First-principles data

SrTaNO2 in No. 25 by HSE06+D3(BJ) (remark: doubtful: the step to a band edge, which was taken from another method's bands, may not hold here) → calculated band gap 1.9 eV; vs measured: SrTaNO2 (perovskite, I4/mcm): optical gap 2.1 eV (powder, 298 K, diffuse reflectance onset)